Simulation summary

| Crystal | Symmetry | Theory | ε$_{∞}$ | Lattice contribution to the permittivity ε$_{latt}$ | Refractive index | Refractive index anisotropy (Δn) | Below-bandgap Fresnel reflectance | Electronic part of the polarisability (α$_{el}$) [Å³ per formula unit] |
|---|---|---|---|---|---|---|---|---|
| orthorhombic CaAgVO$_{4}$ | Pnma, #62 | r²SCAN | 4.09 | 7.48 | 2.02 | 0.175 | 0.114 | 11.7 |
| rhombohedral FeScF$_{6}$ | R$\bar{3}$, #148 | r2SCAN+U and HSE06 | 2.27 | 5.77 | 1.51 | 0.012 | 0.041 | 7.97 |